Computed values

Crystal & Symmetry & Method & Result \\
\hline
K₅LiGe₂O₇ & P2₁/c, No. 14 & r²SCAN & density of states effective mass for electrons 0.46 m_e; effective DOS Nc (T = 300 K) 8e+18 cm^-3; CB1–CB2 separation 0.57 eV; hole effective mass mh* 20 m_e; density-of-states mass md* for holes 12 m_e; Nv at 300 K 1.1e+21 cm^-3 \\
C12H16I3KMnO15 & P1 & r²SCAN+U+rVV10 & density of states effective mass for electrons 11 m_e; effective DOS Nc (T = 300 K) 9.5e+20 cm^-3; separation between the lowest conduction band and the next one of the same spin 1.47 eV; absolute energy difference between the majority- and minority-spin conduction band edges 0.00 eV; hole effective mass mh* 1.8 m_e; density-of-states mass md* for holes 4.0 m_e \\
KPF₆ & Fm3̄m, No. 225 & r²SCAN & density of states effective mass for electrons 0.68 m_e; effective DOS Nc (T = 300 K) 1.4e+19 cm^-3; CB1–CB2 separation 3.34 eV; hole effective mass mh* 39 m_e; E(VB) − E(VB−1) 0.00 eV \\
CsTlGeSeS₂ & C2/m, No. 12 & r²SCAN+rVV10 & density of states effective mass for electrons 1.7 m_e; effective DOS Nc (T = 300 K) 5.4e+19 cm^-3; CB1–CB2 separation 0.71 eV; hole effective mass mh* 1.3 m_e; density-of-states mass md* for holes 3.4 m_e; Nv at 300 K 1.6e+20 cm^-3 \\
MnSeO₄ & Pnma, No. 62 & r²SCAN+U & density of states effective mass for electrons 0.51 m_e; effective DOS Nc (T = 300 K) 9.2e+18 cm^-3; separation between the lowest conduction band and the next one of the same spin 1.35 eV; hole effective mass mh* 5.7 m_e; density-of-states mass md* for holes 4.0 m_e; Nv at 300 K 2e+20 cm^-3 \\
CoC₈O₄F₄·4H₂O & P1̄, No. 2 & r²SCAN+U+rVV10 & density of states effective mass for electrons 7.8 m_e; effective DOS Nc (T = 300 K) 5.5e+20 cm^-3; separation between the lowest conduction band and the next one of the same spin 0.56 eV; absolute energy difference between the majority- and minority-spin conduction band edges 0.00 eV; hole effective mass mh* 26 m_e; density-of-states mass md* for holes 11 m_e \\
NaMg₄P₃ & R3̄m, No. 166 & r²SCAN & density of states effective mass for electrons 1.5 m_e; effective DOS Nc (T = 300 K) 4.5e+19 cm^-3; CB1–CB2 separation 0.73 eV; hole effective mass mh* 1.3 m_e; density-of-states mass md* for holes 2.3 m_e; Nv at 300 K 8.9e+19 cm^-3 \\
RbLiHg₂Cl₆ & R3̄, No. 148 & r²SCAN+rVV10 & density of states effective mass for electrons 0.65 m_e; effective DOS Nc (T = 300 K) 1.3e+19 cm^-3; CB1–CB2 separation 0.86 eV; hole effective mass mh* 4.4 m_e; density-of-states mass md* for holes 14 m_e; Nv at 300 K 1.3e+21 cm^-3 \\
KAcPo₂ & R3̄m, No. 166 & r²SCAN+rVV10 & density of states effective mass for electrons 1.2 m_e; effective DOS Nc (T = 300 K) 3.4e+19 cm^-3; CB1–CB2 separation 1.63 eV; hole effective mass mh* 0.79 m_e; density-of-states mass md* for holes 1.3 m_e; Nv at 300 K 3.7e+19 cm^-3 \\
Rb₂KCoH₆ & Fm3̄m, No. 225 & r²SCAN & density of states effective mass for electrons 1.9 m_e; effective DOS Nc (T = 300 K) 6.6e+19 cm^-3; CB1–CB2 separation 1.12 eV; E(VB) − E(VB−1) 0.00 eV \\
NaCa₂EuF₈ & I4/mmm, No. 139 & r²SCAN & density of states effective mass for electrons 16 m_e; effective DOS Nc (T = 300 K) 1.6e+21 cm^-3; absolute energy difference between the majority- and minority-spin conduction band edges 3.80 eV; density-of-states mass md* for holes 37 m_e; Nv at 300 K 5.5e+21 cm^-3; VB1–VB2 splitting in the spin channel of the VBM 0.00 eV \\
NaN3 & C2/m & r²SCAN & density of states effective mass for electrons 1.4 m_e; effective DOS Nc (T = 300 K) 4.1e+19 cm^-3; CB1–CB2 separation 1.51 eV; hole effective mass mh* 3.1 m_e; density-of-states mass md* for holes 3.7 m_e; Nv at 300 K 1.8e+20 cm^-3 \\
ordered LaBr₀.₅Cl₂.₅ & Pm, No. 6 & r²SCAN+rVV10 & density of states effective mass for electrons 27 m_e; effective DOS Nc (T = 300 K) 3.5e+21 cm^-3; CB1–CB2 separation 0.00 eV; hole effective mass mh* 2.5 m_e; density-of-states mass md* for holes 4.3 m_e; Nv at 300 K 2.3e+20 cm^-3 \\
Ba5BiSbO2 & P4/mmm & r²SCAN+rVV10 & density of states effective mass for electrons 0.29 m_e; effective DOS Nc (T = 300 K) 3.9e+18 cm^-3; CB1–CB2 separation 0.55 eV; hole effective mass mh* 0.32 m_e; density-of-states mass md* for holes 0.56 m_e; Nv at 300 K 1.1e+19 cm^-3 \\
Cs2Hg3I8 & Cm & r²SCAN+rVV10 & density of states effective mass for electrons 0.39 m_e; effective DOS Nc (T = 300 K) 6.2e+18 cm^-3; CB1–CB2 separation 0.65 eV; hole effective mass mh* 1.2 m_e; density-of-states mass md* for holes 1.4 m_e; Nv at 300 K 4.1e+19 cm^-3 \\
ordered Rb₂.₅Li₀.₅Sb & P6₃/mmc, No. 194 & r²SCAN+rVV10 & density of states effective mass for electrons 0.19 m_e; effective DOS Nc (T = 300 K) 2.1e+18 cm^-3; CB1–CB2 separation 0.68 eV; hole effective mass mh* 3.1 m_e; density-of-states mass md* for holes 5.9 m_e; Nv at 300 K 3.6e+20 cm^-3 \\
MgFe₂SnO₆ & R3, No. 146 & r²SCAN+U & density of states effective mass for electrons 7.7 m_e; effective DOS Nc (T = 300 K) 5.4e+20 cm^-3; separation between the lowest conduction band and the next one of the same spin 0.04 eV; absolute energy difference between the majority- and minority-spin conduction band edges 0.03 eV; hole effective mass mh* 2.9 m_e; density-of-states mass md* for holes 3.2 m_e \\
KNaCuCl₃ & Cmcm, No. 63 & r²SCAN & density of states effective mass for electrons 0.42 m_e; effective DOS Nc (T = 300 K) 6.9e+18 cm^-3; CB1–CB2 separation 1.09 eV; hole effective mass mh* 9.1 m_e; density-of-states mass md* for holes 15 m_e; Nv at 300 K 1.4e+21 cm^-3 \\
BaMgNiF7 & P21/c & r²SCAN+U & density of states effective mass for electrons 5.2 m_e; effective DOS Nc (T = 300 K) 2.9e+20 cm^-3; separation between the lowest conduction band and the next one of the same spin 0.00 eV; absolute energy difference between the majority- and minority-spin conduction band edges 1.48 eV; hole effective mass mh* 10 m_e; density-of-states mass md* for holes 9.1 m_e \\
Ba₂FeSbO₆ & Fm3̄m, No. 225 & r²SCAN+U & density of states effective mass for electrons 1.3 m_e; effective DOS Nc (T = 300 K) 3.8e+19 cm^-3; separation between the lowest conduction band and the next one of the same spin 0.14 eV; hole effective mass mh* 1.4 m_e; density-of-states mass md* for holes 3.9 m_e; Nv at 300 K 1.9e+20 cm^-3 \\
CsH3 & Cmcm & r²SCAN & density of states effective mass for electrons 1.8 m_e; effective DOS Nc (T = 300 K) 6.1e+19 cm^-3; CB1–CB2 separation 0.00 eV; hole effective mass mh* 1.8 m_e; density-of-states mass md* for holes 5.5 m_e; Nv at 300 K 3.2e+20 cm^-3 \\
KPb2CeBr8 & P2/m & r²SCAN+U & density of states effective mass for electrons 12 m_e; effective DOS Nc (T = 300 K) 9.8e+20 cm^-3; separation between the lowest conduction band and the next one of the same spin 0.00 eV; absolute energy difference between the majority- and minority-spin conduction band edges 0.64 eV; density-of-states mass md* for holes 19 m_e; Nv at 300 K 2.1e+21 cm^-3 \\
Sr₅Al₁₀Si₁₄O₄₈ & P1, No. 1 & r²SCAN & density of states effective mass for electrons 0.55 m_e; effective DOS Nc (T = 300 K) 1e+19 cm^-3; CB1–CB2 separation 0.29 eV; density-of-states mass md* for holes 14 m_e; Nv at 300 K 1.3e+21 cm^-3; E(VB) − E(VB−1) 0.13 eV \\
NaBi₂FeO₆ & R3, No. 146 & r²SCAN+U & density of states effective mass for electrons 0.56 m_e; effective DOS Nc (T = 300 K) 1e+19 cm^-3; separation between the lowest conduction band and the next one of the same spin 0.67 eV; hole effective mass mh* 2.1 m_e; density-of-states mass md* for holes 2.4 m_e; Nv at 300 K 9.2e+19 cm^-3 \\